Formula	Case	Functional	Remark	Change in standard Gibbs free energy at 25 °C [kJ/mol]
aqueous conversion of [MoO2(C4H5O6)(OH)(H2O)] (distorted octahedral, singlet, ligand bound by 1 alcohol OH and 1 carboxyl O, protonated at alcohol O, carboxyl O and coordinated alcohol O) to [MoO2(C4H5O6)(OH)] (octahedral, singlet, ligand bound by 1 alcohol O and 2 carboxyl O, protonated at alcohol O and carboxyl O ×2)	balanced by liquid water; ligand, in any protonation state: L-tartrate	ωB97M-V/SMD//B3LYP-D4 with no outer waters	not checked against measurements	13.8
aqueous conversion of [Ce(C6H4O2)(OH)(H2O)4] (distorted pentagonal bipyramidal, doublet, ligand bound by 2 phenolic O) to [Ce(C6H4O2)(OH)(H2O)2] (trigonal bipyramidal, doublet, ligand bound by 2 phenolic O)	balanced by liquid water; ligand, in any protonation state: catecholate	PBE0-D3(BJ)/SMD//B3LYP-D4 with no outer waters	not checked against measurements	-8.3